According to DFT-PBE, Al₂PAs (R3m) has a V/N of 22 Å³/atom. According to DFT (LDA), a (100) thin film of Ag₂Y₃ (~8 Å thick, outermost Ag replaced by Cu) has a work function of 3.5 eV. According to PBE+D3(BJ), MoYSe₃ (P3m1) has a net spin moment of 0.2 μB per atom. At the DFT-PBEsol level, a neutral Sb vacancy in BSb (F-43m) (32-atom cell) shows a net spin magnetic moment per cell of 0.993 Bohr magnetons and a maximum spin magnetic moment on a single atom of 0.094 Bohr magnetons. At the hybrid DFT (HSE06) level, a neutral Te vacancy (site 2 of 6) in a sheet of BiScSb₂Te₆ (supercell size: 20 atoms) (remark: doubtful) shows an electron affinity of 4.5 eV. According to DFT-PBEsol, the (001) surface of Pt2Mo-type VNi2 (Immm) (11.3 Å film) has a surface energy of 3.1 J/m^2. According to revPBE, the (0001) surface of C40 TaSi2 (P6422) (4.4 Å film) (remark: doubtful: it includes the strain energy of another functional's geometry) has a surface energy of 2.0 J/m^2. At the DFT-PBEsol level, a neutral Ti vacancy in TiNbSi4 (F222) (36-atom cell) shows an avg. 1NN radial relaxation around the defect (+ outward, − inward) of -0.044 Å and a greatest distance moved by any host atom of 0.132 Å.